DFT results

MgLaSn(100) (space group P4/nmm, #129), film thickness 9.2 Å by r2SCAN → average distance from each atom to its closest neighbor 3.048 Å, height difference between the highest and lowest nuclei in the film 7.454 Å, minimum interatomic distance 2.868 Å